* fivefold-coordinated site on ScF<sub>3</sub>(100), ligand transfer F* + BBr3 → Br* + BFBr2, which hands Br to a top Sc atom (originally bonded to 5 F), in-plane supercell area: 1.62 nm2: r2SCAN+rVV10 length of the new Br-Sc bond in the product 2.82 Å